Calculated properties

formula & system & functional & remark & partial charge of the reacting W atom at the transition state from Bader analysis [e] & partial charge of the reacting Ru atom at the transition state from Bader analysis [e] & partial charge of the reacting C atom at the transition state from Bader analysis [e] \\
\hline
clean W(110) & reaction Ru(tmm)(CO)3 → Ru(tmm)(CO)2* + CO* (Ru(tmm)(CO)3 = tricarbonyl(trimethylenemethane)ruthenium) at a full inhibitor layer of pyridine (bound by pyridine → C5H4N* + ½ H2; 4.7 per nm²), slab cell with a surface area of 1.48 nm² & r2SCAN+rVV10 & an unconfirmed saddle; the inhibitors move aside, over an unknown barrier & 0.27 & 0.82 & 1.14 \\